Simulation summary

compound, space group, case, method, "distance from the Ag atom to its nearest neighbour, C (charge +2) [Å]", displacement of the Ag atom from the lattice site (charge +2) [Å], "distance from the Ag atom to its nearest neighbour, C (charge +1) [Å]", displacement of the Ag atom from the lattice site (charge +1) [Å], "distance from the Ag atom to its nearest neighbour, N (charge -2) [Å]", displacement of the Ag atom from the lattice site (charge -2) [Å]
orthorhombic silicon carbodiimide nitride, Aea2, silver dopant on a silicon site (AgSi), r²SCAN, 1.95, 1.87, 1.94, 1.94, 2.06, 0.68